Relaxed structures from a DFT study of F on O's site next to Hf on Ge's site in GeO2 (P3121)

They can include metastable forms and reference structures, such as a clean host or a free molecule. Learned potentials proposed many of the starting structures, and made any amorphous part.

A periodic cell (FGe41HfO83, charge +1), relaxed in HSE06:
126
Lattice="-2.533 4.3873 -11.3955 12.6649 -4.3873 0 -10.1319 -8.7745 0" pbc="T T T"
Ge -3.62 -6.354 -11.364
Ge -6.229 -2.029 -11.387
Ge -1.254 -2.017 -11.378
Ge -3.756 2.383 -11.369
Ge 1.534 2.392 -11.262
O 0.768 -4.857 -10.86
O -6.831 -0.487 -10.861
O -1.854 -0.481 -10.854
O 8.332 -0.456 -10.851
O -9.285 -4.851 -10.829
O -4.25 -4.828 -10.825
O 3.295 -0.448 -10.803
O 1.295 -7.511 -10.077
O 3.777 -3.121 -10.101
O -3.787 -7.46 -10.027
O -6.329 -3.127 -10.038
O -1.275 -3.11 -10.028
O -3.819 1.31 -10.01
O 1.421 1.375 -9.859
Ge -10.333 -4.398 -9.509
Ge -5.286 -4.404 -9.487
Ge -0.229 -4.399 -9.507
Ge 4.819 -4.396 -9.532
Ge -2.797 0.005 -9.478
Ge 7.352 0.011 -9.486
Ge 2.367 -0.003 -9.397
O -1.268 -5.681 -8.961
O 3.792 -5.675 -8.958
O -1.221 3.068 -8.989
O -6.293 -5.715 -8.945
O -3.832 -1.283 -8.94
O 1.309 -1.282 -8.883
O 6.326 -1.287 -8.943
O 0.776 -3.935 -8.155
O 5.808 -3.924 -8.173
O -1.789 -8.313 -8.129
O -9.392 -3.915 -8.124
O -4.324 -3.924 -8.115
O 3.399 0.414 -8.058
O -1.779 0.464 -8.143
Ge -6.189 -6.778 -7.566
Ge -1.173 -6.775 -7.612
Ge 3.895 -6.768 -7.607
Ge -3.698 -2.39 -7.605
Ge 1.353 -2.411 -7.562
Ge 6.474 -2.418 -7.631
Ge -1.148 1.997 -7.616
O 0.478 -7.028 -7.126
O 8.101 -2.654 -7.082
O -7.13 -2.636 -7.081
O -2.056 -2.608 -7.09
O 0.475 1.741 -7.051
O -4.548 -6.982 -7.04
O 2.986 -2.653 -6.968
O 10.618 -1.75 -6.263
O -7.12 -6.148 -6.234
O -2.025 -6.142 -6.225
O 3.007 -6.149 -6.232
O 5.604 -1.863 -6.212
O -4.584 -1.775 -6.229
O 0.46 -1.839 -6.185
Ge 1.349 -6.404 -5.764
Ge 6.453 -6.451 -5.729
Ge -8.757 -6.4 -5.704
Ge -3.661 -6.376 -5.672
Ge -1.195 -2.048 -5.684
Ge 8.988 -2.008 -5.722
Ge 3.952 -1.909 -5.742
O -1.781 -9.259 -5.178
O 3.304 -9.255 -5.153
O 0.712 -4.882 -5.198
O 5.794 -4.911 -5.191
O 3.474 -0.353 -5.183
O -4.278 -4.844 -5.126
O -1.748 -0.505 -5.119
O -8.846 -7.527 -4.37
O 1.251 -7.475 -4.394
O -1.371 -3.198 -4.382
O 8.895 -3.098 -4.366
O -3.781 -7.495 -4.343
O -6.331 -3.1 -4.342
O 3.883 -3.037 -4.29
Ge -0.401 -4.543 -3.873
Ge -2.759 -8.793 -3.815
Ge 2.303 -8.734 -3.831
Ge -5.293 -4.389 -3.786
Ge 9.922 -4.375 -3.786
Ge 5.028 -4.34 -3.783
Ge 2.389 0.021 -3.844
O 1.66 -1.492 -3.43
O -1.406 -5.839 -3.321
O -6.318 -5.681 -3.252
O 6.339 -1.306 -3.251
O 1.301 -10.001 -3.208
O 8.874 -5.647 -3.233
O 3.68 -5.228 -3.022
Hf 2.321 -3.175 -2.764
O 3.344 -8.108 -2.576
O 0.672 -4.154 -2.565
O 6.011 -3.886 -2.451
O -1.788 -8.397 -2.421
O -6.827 -8.293 -2.443
O -4.334 -3.895 -2.421
O 10.922 -3.882 -2.448
Ge 1.408 -11.133 -1.888
Ge -6.213 -6.766 -1.892
Ge -1.206 -6.846 -1.901
Ge 3.837 -6.622 -1.866
Ge -3.705 -2.366 -1.893
Ge 6.555 -2.326 -1.857
O 3.057 -11.362 -1.394
O -4.58 -7.024 -1.364
O 0.441 -7.042 -1.372
O 5.496 -6.819 -1.417
O -2.073 -2.621 -1.351
O 8.193 -2.573 -1.367
O 3.207 -2.776 -1.147
O -4.447 -10.512 -0.47
O 0.555 -10.529 -0.491
O -2.06 -6.187 -0.536
O -7.097 -6.128 -0.532
O 2.914 -6.095 -0.508
O 8.062 -6.133 -0.532
F 0.388 -1.789 -0.507
Ge 3.931 -10.774 -0.005
Ge 6.425 -6.352 -0.004

A periodic cell (FGe41HfO83, charge +1), relaxed in DD-r2SCAN (33.9% exact exchange):
126
Lattice="-2.4979 4.3265 -11.2657 12.4895 -4.3265 0 -9.9916 -8.653 0" pbc="T T T"
Ge -6.141 -1.985 -11.261
Ge -1.234 -1.973 -11.256
Ge -3.677 2.368 -11.258
Ge -3.561 -6.25 -11.236
Ge 1.506 2.38 -11.144
O -9.174 -4.76 -10.713
O 0.751 -4.765 -10.74
O -4.203 -4.743 -10.713
O -6.751 -0.462 -10.746
O -1.836 -0.456 -10.738
O 3.24 -0.416 -10.693
O 8.232 -0.428 -10.742
O 1.258 -7.384 -9.951
O 3.717 -3.052 -9.977
O -3.728 -7.339 -9.908
O -6.256 -3.066 -9.921
O -1.27 -3.048 -9.913
O -3.767 1.314 -9.904
O 1.376 1.371 -9.754
Ge -10.212 -4.33 -9.399
Ge -5.233 -4.343 -9.384
Ge -0.244 -4.331 -9.398
Ge 4.735 -4.329 -9.423
Ge -2.776 0.01 -9.373
Ge 7.256 0.013 -9.384
Ge 2.309 0.004 -9.299
O -6.219 -5.65 -8.852
O -1.266 -5.611 -8.868
O 3.726 -5.604 -8.857
O 6.247 -1.28 -8.858
O -1.217 3.014 -8.891
O -3.793 -1.275 -8.849
O 1.279 -1.28 -8.8
O 5.721 -3.879 -8.076
O -1.753 -8.209 -8.033
O -9.278 -3.868 -8.022
O -4.271 -3.886 -8.024
O 0.747 -3.892 -8.048
O -1.767 0.445 -8.044
O 3.333 0.396 -7.966
Ge -6.098 -6.698 -7.482
Ge -1.15 -6.682 -7.522
Ge 3.847 -6.681 -7.516
Ge -3.636 -2.371 -7.528
Ge 1.341 -2.384 -7.48
Ge 6.395 -2.391 -7.549
Ge -1.124 1.957 -7.529
O -4.469 -6.888 -6.97
O 0.49 -6.884 -7.037
O -7.014 -2.6 -7.009
O -2.006 -2.572 -7.026
O 8.01 -2.615 -7.01
O 0.488 1.714 -6.979
O 2.961 -2.611 -6.902
O 0.5 -10.374 -6.184
O -7.003 -6.064 -6.155
O -4.495 -1.758 -6.155
O 2.991 -6.05 -6.145
O -1.985 -6.047 -6.146
O 0.467 -1.799 -6.115
O 5.543 -1.817 -6.149
Ge 1.346 -6.273 -5.68
Ge 6.377 -6.349 -5.667
Ge 8.872 -1.961 -5.658
Ge 3.907 -1.872 -5.679
Ge -8.629 -6.301 -5.638
Ge -3.609 -6.275 -5.608
Ge -1.173 -2 -5.627
O -1.766 -9.109 -5.128
O 3.249 -9.11 -5.106
O -4.238 -4.763 -5.074
O 0.738 -4.767 -5.08
O 5.73 -4.821 -5.144
O -1.741 -0.477 -5.073
O 3.401 -0.343 -5.12
O -8.739 -7.408 -4.31
O -3.75 -7.38 -4.291
O 1.225 -7.348 -4.336
O -1.373 -3.136 -4.337
O -6.258 -3.039 -4.287
O 8.759 -3.031 -4.308
O 3.83 -2.987 -4.249
Ge -2.744 -8.673 -3.775
Ge 2.255 -8.612 -3.791
Ge -0.43 -4.468 -3.807
Ge 2.323 0.008 -3.792
Ge -5.243 -4.329 -3.741
Ge 4.957 -4.276 -3.75
Ge 9.765 -4.309 -3.745
O 1.591 -1.492 -3.404
O -1.405 -5.782 -3.298
O 1.271 -9.879 -3.187
O -6.25 -5.617 -3.217
O 8.735 -5.58 -3.206
O 6.238 -1.31 -3.226
O 3.623 -5.173 -3.009
Hf 2.258 -3.167 -2.737
O 3.284 -8.011 -2.538
O 0.601 -4.106 -2.476
O -1.783 -8.299 -2.387
O -6.751 -8.202 -2.405
O -4.282 -3.854 -2.39
O 5.918 -3.85 -2.413
O 10.76 -3.842 -2.415
Ge 1.394 -10.989 -1.871
Ge -1.188 -6.767 -1.882
Ge -6.128 -6.693 -1.87
Ge 3.794 -6.539 -1.851
Ge -3.646 -2.343 -1.874
Ge 6.467 -2.306 -1.834
O 3.03 -11.197 -1.384
O 0.445 -6.951 -1.365
O -4.503 -6.929 -1.358
O 5.437 -6.725 -1.405
O -2.019 -2.574 -1.356
O 8.092 -2.54 -1.352
O 3.18 -2.732 -1.16
O -4.378 -10.356 -0.463
O 0.564 -10.372 -0.487
O -2.021 -6.096 -0.531
O -6.982 -6.046 -0.515
O 2.884 -5.997 -0.51
O 7.972 -6.046 -0.52
F 0.424 -1.75 -0.5
Ge 3.881 -10.606 -0.002
Ge 6.346 -6.242 -0.005

A periodic cell (FGe41HfO83, charge +1), relaxed in r2SCAN:
126
Lattice="-2.4937 4.3191 -11.3492 12.4683 -4.3191 0 -9.9746 -8.6383 0" pbc="T T T"
Ge -3.552 -6.233 -11.318
Ge -6.127 -1.965 -11.344
Ge -1.228 -1.962 -11.338
Ge -3.666 2.374 -11.343
Ge 1.493 2.383 -11.24
O -9.173 -4.715 -10.826
O -4.196 -4.695 -10.821
O 0.753 -4.709 -10.841
O -6.736 -0.412 -10.844
O -1.823 -0.41 -10.843
O 3.224 -0.375 -10.808
O 8.222 -0.383 -10.846
O -3.753 -7.305 -9.952
O 1.216 -7.348 -9.997
O -6.281 -3.038 -9.972
O -1.306 -3.022 -9.957
O 3.679 -3.019 -10.012
O -3.796 1.331 -9.955
O 1.324 1.385 -9.819
Ge -10.208 -4.32 -9.47
Ge -5.232 -4.332 -9.457
Ge -0.253 -4.321 -9.464
Ge 4.721 -4.317 -9.483
Ge 7.242 0.017 -9.452
Ge -2.776 0.012 -9.446
Ge 2.285 0.005 -9.381
O -1.294 -5.621 -8.953
O -1.253 2.994 -8.978
O -6.248 -5.652 -8.942
O 3.686 -5.61 -8.94
O -3.815 -1.294 -8.944
O 1.231 -1.296 -8.901
O 6.207 -1.294 -8.948
O -1.739 -8.234 -8.066
O -9.256 -3.903 -8.062
O -4.253 -3.923 -8.067
O 0.745 -3.925 -8.078
O 5.718 -3.911 -8.102
O -1.761 0.404 -8.08
O 3.318 0.362 -8.016
Ge -1.141 -6.676 -7.569
Ge 3.851 -6.681 -7.57
Ge -3.612 -2.38 -7.592
Ge 6.393 -2.39 -7.603
Ge -1.117 1.946 -7.583
Ge -6.088 -6.692 -7.544
Ge 1.343 -2.383 -7.541
O -4.433 -6.899 -7.051
O 0.524 -6.882 -7.092
O -6.96 -2.622 -7.089
O -1.954 -2.589 -7.107
O 8.033 -2.628 -7.076
O 0.522 1.686 -7.054
O 2.994 -2.628 -6.995
O 0.538 -10.335 -6.201
O -6.959 -6.033 -6.177
O -1.956 -6.011 -6.167
O 3.031 -6.026 -6.16
O 5.567 -1.775 -6.176
O -4.438 -1.745 -6.181
O 0.506 -1.765 -6.139
Ge -8.611 -6.284 -5.678
Ge -3.609 -6.258 -5.652
Ge 1.36 -6.246 -5.706
Ge -6.083 -2.016 -5.717
Ge -1.161 -1.984 -5.673
Ge 3.903 -1.859 -5.732
Ge 8.866 -1.945 -5.693
O 3.243 -9.054 -5.171
O -1.753 -9.045 -5.184
O 5.747 -4.768 -5.223
O 3.382 -0.311 -5.175
O -4.241 -4.717 -5.136
O 0.768 -4.706 -5.105
O -1.735 -0.432 -5.14
O -1.408 -3.109 -4.35
O -8.765 -7.375 -4.312
O -3.794 -7.358 -4.306
O 1.201 -7.308 -4.327
O -6.283 -3.005 -4.295
O 3.81 -2.984 -4.283
O 8.712 -3.003 -4.309
Ge -2.752 -8.657 -3.804
Ge 2.24 -8.607 -3.816
Ge -0.444 -4.456 -3.826
Ge -5.25 -4.319 -3.766
Ge 4.957 -4.287 -3.788
Ge 9.74 -4.304 -3.772
Ge 2.302 0.008 -3.813
O 1.544 -1.501 -3.425
O -1.442 -5.79 -3.341
O -6.285 -5.622 -3.262
O 8.684 -5.592 -3.257
O 6.198 -1.335 -3.277
O 1.225 -9.893 -3.244
O 3.597 -5.202 -3.061
Hf 2.242 -3.18 -2.77
O 3.285 -8.071 -2.517
O 0.574 -4.114 -2.456
O -1.788 -8.319 -2.381
O -6.734 -8.228 -2.399
O -4.276 -3.889 -2.382
O 5.916 -3.895 -2.411
O 10.751 -3.887 -2.408
Ge 1.395 -10.984 -1.887
Ge -1.184 -6.761 -1.893
Ge -6.116 -6.687 -1.883
Ge 3.795 -6.56 -1.862
Ge -3.636 -2.347 -1.888
Ge 6.458 -2.316 -1.853
O 3.059 -11.191 -1.418
O 0.475 -6.967 -1.393
O -4.462 -6.927 -1.393
O 5.463 -6.76 -1.432
O -1.982 -2.59 -1.39
O 8.105 -2.568 -1.377
O 3.173 -2.746 -1.187
O -4.353 -10.315 -0.46
O 0.594 -10.335 -0.473
O -1.983 -6.055 -0.511
O -6.936 -6.016 -0.491
O 2.914 -5.974 -0.492
O 7.991 -6.013 -0.5
F 0.456 -1.732 -0.49
Ge 3.877 -10.574 0
Ge 6.339 -6.226 -0.003
